Calculated properties

In experiments on ZnS (zinc blende, F-43m), the electronic permittivity is 5.1. r²SCAN with independent particles and G0W0's gap gives hexagonal ZnS (gap: G0W0, wavelength: 589, thickness: 500) a spread of the absorption onset energy E_onset between polarisations of 0.07 eV, an α at λ = 589 nm of 0.00 per μm, a theoretical maximum solar cell efficiency for a film 500 nm thick of 0.1 %, an independent-particle electronic dielectric constant of 5.03 and a V-number of 24.1.
r²SCAN+rVV10 predicts that CuGeAsTe in R3m has a compression modulus of 66 GPa.
HSE06 gives C4H6N10 in P21/c a formation enthalpy of -0.03 eV atom⁻¹.
r²SCAN+rVV10 gives Ga4BiSb3 in P-43m (wavelength: 231, thickness: 10) an α_sol (flat surface) of 56 %, a light transmittance τv of a layer of thickness 10 nm under daylight illumination of 29 %, a hyperbolic bandwidth of 0.00 eV and a ΔR between polarizations at 231 nm of 0 points.